First-principles data

## Cu(111) surface carrying 9.1 adsorbed hydrogen atoms per nm², with no termination before adsorption, 0.66 nm² cell
r2SCAN+rVV10 results
mean Bader charge (added H bonded to 3 Cu, in an hcp hollow): -0.29 e
mean H-Cu bond length (added H bonded to 3 Cu, in an hcp hollow): 1.721 Å

## zinc blende ZnO doped with 50% Ca on the cation sites, stress-free, one quasi-random Zn24Ca24O48 cell
DFT-r2SCAN results
remark: not checked against measurements
energy relative to the wurtzite phase: 79.1 meV per formula unit

## H-covered Si0.5Ge0.5(001)-2×1, strained to the lattice of Si (−2.0%), reaction H* + H* → H2(g) (recombinative desorption) at the two atoms of one dimer (Ge-H and Ge-H), 2.36 nm² cell
r2SCAN+rVV10 results
remark: one random arrangement of the alloy; other bonds change too; the surface rearranged as it relaxed
zero-point correction to the activation barrier: -0.11 eV
zero-point correction to the reaction energy (to the separated products): -0.14 eV

## ordered Hf0.5Zr0.5O2 (Pc, monoclinic), Pt-on-Hf substitution (PtHf), net spin 1 μB at charge -5 and 0 μB at charge -6
HISS results
remark: it has rearranged away from the named sites; one charge is never the lowest (negative U); an unsure charge correction; such values missed their lab check
relaxation energy (charge -5, from the geometry of charge -6): 1.09 eV
Huang Rhys factor (charge -5, from the geometry of charge -6): 36
effective phonon energy (charge -5, along the -5/-6 configuration coordinate): 24 meV
relaxation energy (charge -6, from the geometry of charge -5): 1.14 eV
Huang Rhys factor (charge -6, from the geometry of charge -5): 38
effective phonon energy (charge -6, along the -5/-6 configuration coordinate): 25 meV

## gas-phase reaction HfEt(OMe)3 → Hf(OMe)3 + Et
a collision-limit estimate on r2SCAN-D4//PBE0-D3(BJ) results
remark: not checked against measurements
log10 of an upper bound on the high-pressure rate constant in s⁻¹ (200 °C): -8.8
log10 of an upper bound on the high-pressure rate constant in s⁻¹ (300 °C): -3.6
log10 of an upper bound on the high-pressure rate constant in s⁻¹ (400 °C): 0.1

## amorphous Ga-Zn-O with Ga:Zn = 1:2, O atom (bonded to 1 Ga and 2 Zn; 3.54 Å from the defect) at interstitial H (charge -1; as a hydroxyl; nearest metals Zn at 2.5 Å, Zn at 2.7 Å, Zn at 2.8 Å, Ga at 2.9 Å and Ga at 3.0 Å)
HSE06 on r2SCAN geometries results
remark: such values missed their lab check; a learned potential made the glass; it may ionize in a larger cell; metals trap two of the electrons, and in HSE06 such forms are almost never as stable as charge +1
quadrupole coupling C_Q of ¹⁷O: 2.74 MHz

## α-cristobalite SiO2(101) surface with 4.9 single silanol groups per nm², Cl atom (bonded to Ge; accepting an H bond from O; one of 2 alike) of intact adsorbed GeCl2, coverage 0.61 per nm²
PBEsol ΔSCF on r2SCAN+rVV10 geometries results
remark: not checked against measurements
core-level Cl 2p3/2 binding-energy shift (relative to Cl bonded to Ge in gaseous GeCl2): -1.09 eV

## amorphous Al2O3 with 7.2 OH per nm², reaction O-H* + Ru(EtCp)(dmpd) → O-Ru(dmpd)* + EtCpH (Ru(EtCp)(dmpd) = (2,4-dimethylpentadienyl)(ethylcyclopentadienyl)ruthenium), 1.11 nm² cell, gas at 10 Pa
transition-state theory on optB88-vdW//r2SCAN+rVV10 results
remark: r2SCAN+rVV10 missed its lab check on sticking probabilities; crowded by its periodic images; one patch of a glass that a learned potential made; the slab has a lower form; with estimated vibrations
log10 of the rate constant of the reaction from the adsorbed state in s⁻¹ (250 °C): -3.3

## In-Ga-Zn oxide (amorphous, 4:1:1 metal atomic ratio), O atom (bonded to 3 In and 1 Ga at 1.90 to 2.31 Å), defect-free, quenched sample 4
r2SCAN with semicore states results
remark: such values missed their lab check; a learned potential made the glass
quadrupole coupling C_Q of ¹⁷O: 2.29 MHz

## Si(100)-(2×1):H with H–Si–Si–H dimers, Si atom (in C3H9Si; bonded to 3 C, and to Si of the surface) of the adsorbed product of the step Si-H* + SiMe3(NMe2) → Si-SiMe3* + HNMe2, coverage 0.85 per nm²
r2SCAN+rVV10 results
remark: the product may have lower forms
shortest bond length Si-C: 1.87 Å
longest bond length Si-C: 1.88 Å
bond length Si-Si (to the surface): 2.37 Å
height above the adsorbate-free surface's top heavy atom: 2.2 Å

## Si3N4(0001) (β phase, NH2: 6.0 nm⁻², NH: 6.0 nm⁻²), N atom (in C10H24N3W; bonded to C and W; one of 2 alike) of the adsorbed product of the step N-H* + W(NtBu)2(NMe2)2 → N-W(NtBu)2(NMe2)* + HNMe2, coverage 0.67 per nm²
r2SCAN on r2SCAN+rVV10 geometries results
remark: the product may have lower forms
Bader charge of N (ground state): -1.22 e
Bader charge of N (with the core hole, counting its charge): -1.13 e
adsorbate's gain of Bader electrons with the core hole (which overstates the charge transfer): 0.20
range of the initial-state N 1s shifts over the like atoms (highest less lowest): 0.11 eV

## Ni(CH3N(CH3)CHCH(CH3)O) adsorbed on Si-terminated NiSi2(111)
rev-vdW-DF2 results
Ni-N bond length within the adsorbate: 2.07 Å
longest C-N bond length within the adsorbate: 1.52 Å

## heavily Sn-doped Si3Ge (P-4m2) with 0.694% substitution on the Si sublattice (2.5×10²⁰ cm⁻³), ordered alloy, periodic array of neutral dopants, site beside 2 Si and 2 Ge, at the undoped r2SCAN lattice, site symmetry mm2, no spin-orbit coupling
DFT-r2SCAN results
remark: the same calculation in HSE06 missed its lab check; another form is close in energy, and other methods may prefer it
computed change in the band gap on doping (between the host-like band edges): -0.012 eV

## decomposition of adsorbed cyclo[CH(SiI3)CHCHCHCH] to surface-bound cyclopentadienyl and SiI3 on the silicon-terminated (021) face of C49-TiSi2 (lattice constants a < c < b)
harmonic transition-state theory on optB88-vdW//rev-vdW-DF2 results
remark: the same calculation in rev-vdW-DF2 missed its lab check on barriers
log10 of the forward rate constant in s⁻¹ (200 °C): 3.7
log10 of the forward rate constant in s⁻¹ (300 °C): 5.6
log10 of the forward rate constant in s⁻¹ (400 °C): 6.9
log10 of the reaction probability per collision from the gas (300 °C): -2.3

## amorphous In-Ga-O with In:Ga = 1:1, O atom (bonded to 4 In; 2.80 Å from the defect) at an O vacancy holding two H (charge 0; as two H on metals; the missing O was bonded to 2 In and 1 Ga; nearest metals Ga at 1.9 Å, In at 2.1 Å, In at 2.2 Å, Ga at 3.6 Å and In at 3.7 Å)
HSE06 on r2SCAN geometries results
remark: such values missed their lab check; a learned potential made the glass
quadrupole coupling C_Q of ¹⁷O: -3.60 MHz

## SiCl* + H* → HCl* + Si* on Ir(111)
RPBE//rev-vdW-DF2 results
activation barrier from the separately adsorbed reactants: 1.95 eV

## gas-phase reaction Sn(NiPr2)4 → Sn(NHiPr)(NiPr2)3 + propene
r2SCAN-D4//PBE0-D3(BJ) results
remark: not checked against measurements
activation enthalpy at 298 K (one step): 244.4 kJ/mol

## rock-salt Al0.67Sc0.33N co-doped with 2.08 at.% Ca and 2.08 at.% Hf (cation basis), stress-free, one quasi-random Al30Sc16HfCaN48 cell
HSE06 on r2SCAN+rVV10 geometries results
remark: the same calculation in r2SCAN+rVV10 missed its lab check
energy relative to the wurtzite phase: 117.5 meV per formula unit

## SiC (P63mc), interstitial Na at the triple Shockley stacking fault (5,3) on (0001), 4H polytype, Zhdanov numbers counted towards the Si face, charge +1
r2SCAN (VASP) results
remark: not checked against measurements; uncertain by about 0.01 eV from the potential step across the fault
segregation energy (on the lowest site in or beside the fault, negative if bound, from the side of the polar fault on which the guest's energy is lower): 0.190 eV

## gaseous BCl2(OEt), name: dichloro(ethoxy)borane
PBE0-D3(BJ)//ωB97X-D3(BJ) results
remark: not checked against measurements
vertical ionization energy: 10.93 eV
adiabatic ionization energy: 10.37 eV

## the transition state in the aqueous cleavage of the Ga-N bond of [Ga(OH)3-NH2]⁻ (a cluster model of GaN in an alkali) by acid hydrolysis with H3O⁺, 3 further explicit waters, etchant at 1 mol/L, hydrolysis; at this point: Ga-N breaks
B3LYP-D4/C-PCM results
Ga-N distance (bond to the leaving group): 3.018 Å
magnitude of the imaginary frequency: 130 cm-1

## CH2N on the γ-TiAl(110) surface terminated by Al
rev-vdW-DF2 results
shortest bond from adsorbate C to surface Al: 2.02 Å
shortest bond from adsorbate N to surface Al: 2.02 Å
shortest bond from adsorbate N to surface Ti: 2.03 Å
C-H bond length within the adsorbate: 1.10 Å
C-N bond length within the adsorbate: 1.47 Å

## gas-phase reaction Al(CH3CH(CH2)CH3)2(Me-amd) → Al(CH3CH(CH2)CH3)2 + Me-amd, Me-amd: N,N'-dimethylacetamidinate
rev-vdW-DF2//PBE0-D3(BJ) results
remark: not checked against measurements
reaction enthalpy at 298 K: 469.3 kJ/mol

## atomic C on the Rh(111) surface, 1.8 C atoms/nm², most stable site
RPBE on rescaled rev-vdW-DF2 geometries results
remark: the same calculation in rev-vdW-DF2 missed its lab check on pure metals
adsorption energy (C taken from gaseous CH4 minus 2 H2, negative if exothermic): 1.67 eV